Computed values

DFT-LDA predicts that Fe3Ga2Ge4 (Cmcm) (remark: doubtful: it includes the strain energy of another functional's geometry) has a formation energy from the elements of -0.2 eV per atom.

vdW-DF-C09 gives Sc2TaNbGe2 (P-4m2) (remark: doubtful: it includes the strain energy of another functional's geometry) a formation energy from the elements of -0.7 eV per atom.

DFT (PBEsol) gives SrCdH4F8 (F222) a formation energy from the elements of -2.3 eV per atom.

r2SCAN meta-GGA predicts that Pb3Nb2O8 (R-3m) has a formation energy from the elements of -2.1 eV per atom.

r²SCAN+SOC gives BaPd4B (Pnma) (remark: doubtful: it includes the strain energy of another functional's geometry) a formation energy from the elements of -0.5 eV per atom.

r2SCAN meta-GGA gives ordered Hf2Sb0.75As0.25 (Amm2) a formation energy from the elements of -0.5 eV per atom.

r²SCAN+D3(BJ) predicts that HfTa2SnSe8 (P2/m) has a formation energy from the elements of -0.9 eV per atom.

r²SCAN+D3(BJ) gives ordered Sb2S0.5Te2.5 (Cm) a formation energy from the elements of -0.1 eV per atom.

DFT (PBEsol) gives MgYPt4Al2 (R-3m) a formation energy from the elements of -1.0 eV per atom.

HSE06 hybrid DFT gives Cu4TiTe4 (I-42m) a formation energy from the elements of -0.4 eV per atom.

DFT-LDA predicts that ordered GaP0.75Sb0.25 (Cm) (remark: doubtful: it includes the strain energy of another functional's geometry) has a formation energy from the elements of -0.3 eV per atom.

HSE06+D3(BJ) gives ordered Hf0.75Ti0.25Se2 (P2/m) (remark: doubtful: it includes the strain energy of another functional's geometry) a formation energy from the elements of -1.4 eV per atom.

HSE06 hybrid DFT predicts that Pt3PdCoNiSi6 (Pm) has a formation energy from the elements of -0.6 eV per atom.

HSE06+D3(BJ) gives VSnS4 (C2/m) (remark: doubtful: it includes the strain energy of another functional's geometry) a formation energy from the elements of -0.7 eV per atom.

PET-OMAD-S (machine-learned potential) gives TaNb2W6Al3 (Immm) (remark: doubtful: it relaxed to a cell whose proportions differ from the given one's by over 8%) a formation energy from the elements of 0.1 eV per atom.

PET-MAD-S 1.6 (machine-learned potential) predicts that ZrNb2MoN4 (P3m1) has a formation energy from the elements of -1.2 eV per atom.